single-layer antimonene in contact with rhodium(111)
functional: r2SCAN+rVV10
remark: the sheet didn't stay whole
ideal work of separation (unrelaxed): 2.04 J/m^2
interlayer spacing at the contact: 2.31 angstrom
WF of the contact: 5.26 eV
change in vacuum level upon adsorption of the 2D material: -0.762 eV

Fm-3m TiC(100) on P213 CoSi(100)
functional: r2SCAN+rVV10
work of separation: 3.57 J/m^2
minimum distance across the interface d_min: 1.94 angstrom
CPD: 0.0429 eV

P63/m Nb3S4(10-10) on F-43m CuI(110)
functional: r2SCAN+rVV10 with HSE06 band edges
remark: this method failed a lab check: a barrier's change between two metals on one substrate
electron barrier height: 1.19 eV
hole barrier height: 1.36 eV

R-3c indium fluoride (0001) contacted by Pm-3m MgAu(110)
functional: r2SCAN+rVV10 with HSE06 band edges
remark: this method failed a lab check: a barrier's change between two metals on one substrate
electron barrier height: 0.140 eV
hole barrier height: 6.30 eV

Ima2 Sr2In2O5(100) on I-42d CuGaSe2(101)
functional: r2SCAN+rVV10
work of separation: 1.29 J/m^2
minimum distance across the interface d_min: 1.82 angstrom
interfacial dipole shift: -0.347 eV

P2₁/c arsenic triselenide (010) contacted by I-43m Pd₁₆S₇(110)
functional: r2SCAN+rVV10 with HSE06 band edges
remark: this method failed a lab check: a barrier's change between two metals on one substrate
electron barrier height: 0.980 eV
hole barrier height: 0.984 eV

tetragonal calcium wolframate
functional: r²SCAN
magnetization M: 0.00 μ_B/atom

R-3c alumina(0001)/R-3m barium orthovanadate (0001) stack
functional: r2SCAN+rVV10 with HSE06 band edges
valence band offset of Al₂O₃ with respect to Ba₃V₂O₈: -0.200 eV
conduction band offset of Al₂O₃ with respect to Ba₃V₂O₈: 2.65 eV

R-3 zinc silicate (21-31) contacted by P6₃/mmc vanadium aluminum carbide (0001)
functional: r2SCAN+rVV10 with HSE06 band edges
remark: this method failed a lab check: a barrier's change between two metals on one substrate
electron barrier height: 0.807 eV
hole barrier height: 4.04 eV

Fm-3m indium monotelluride (111)/R-3m B₁₃C₂(0001) stack
functional: r2SCAN+rVV10
work of separation: 1.87 J/m^2
minimum distance across the interface d_min: 2.24 angstrom
CPD: -1.01 eV

P6₃/m Nb₃S₄(10-10)/P6₃/mmc ruthenium(0001) stack
functional: r2SCAN+rVV10
work of separation: 2.23 J/m^2
minimum distance across the interface d_min: 2.44 angstrom
CPD: -1.58 eV

gallium antimonide/In₀.₆₈₇₅Ga₀.₃₁₂₅As₀.₉₃₇₅Sb₀.₀₆₂₅ interface, (001) orientation, at the in-plane lattice constant of GaSb
functional: HSE06 + SOC
conduction band offset of In₀.₆₈₇₅Ga₀.₃₁₂₅As₀.₉₃₇₅Sb₀.₀₆₂₅ with respect to GaSb: -0.870 eV
valence band offset of GaSb with respect to In₀.₆₈₇₅Ga₀.₃₁₂₅As₀.₉₃₇₅Sb₀.₀₆₂₅: 0.395 eV
theoretical band gap E_g of GaSb: 0.589 eV
theoretical band gap E_g of In₀.₆₈₇₅Ga₀.₃₁₂₅As₀.₉₃₇₅Sb₀.₀₆₂₅: 0.114 eV